LDA gives a neutral V vacancy in VMoS2Se2 (P3m1) (24-atom cell, from the pure elements) (remark: doubtful: it includes the strain energy of another functional's geometry) an energy of formation of 4.28 eV.
PBEsol predicts that SeTe2Zn3 (Imm2, #44) has a directional harmonic mean hole mass ⟨1/mh*⟩⁻¹ of 0.188 m_0, a shear modulus (VRH average) of 25.22 GPa and an isotropic Young's modulus in the Voigt–Reuss–Hill (VRH) scheme of 65.60 GPa.
PBE+D3(BJ) predicts that neutral antisite Se on the S sublattice in MoNbSSe3 (P3m1, #156) (24-atom supercell, referenced to the pure elements) has an energy of formation of 0.51 eV.
PBEsol predicts that AsIn6P5 (Cm, #8) has an electron effective mass m* of 0.03 m_0.
PBE gives a (010)-oriented C5Ta4V surface (Immm, #71) (4.4 Å thick film) (remark: doubtful: it includes the strain energy of another functional's geometry) a surface energy of 1.70 J m-2.
rSCAN gives a two-dimensional structure of CrS3Si (remark: not the ground state; doubtful: it includes the strain energy of another functional's geometry) a heat of formation of -0.81 eV/atom.
LDA predicts that a (110)-oriented NiPtSi2 surface (P4mm, #99) (9.2 Å thick film) has a work function of 5.08 eV.
optB88-vdW predicts that MoSi6W2 (Fmmm, #69) has a density of states N(E) averaged over approximately EF ± 0.4 eV of 0.133 states/eV per atom.